## monoclinic Cr1 P1 S3 Te1 (space group C2/m)
r²SCAN+rVV10 shifted to the HSE06 gap results
refractive index at long wavelengths: 2.79
electronic permittivity: 7.76
refractive index at 589 nm: 3.33
birefringence at long wavelengths: 0.542
birefringence at 589 nm: 0.978
onset of direct absorption at 1 per μm: 2.03 eV

## triclinic C7H12Cl3NO4 (space group P-1)
r²SCAN+rVV10 shifted to the HSE06 gap results
refractive index at long wavelengths: 1.62
electronic permittivity: 2.62
refractive index at 589 nm: 1.64
birefringence at long wavelengths: 0.097
birefringence at 589 nm: 0.103
Abbe number: 58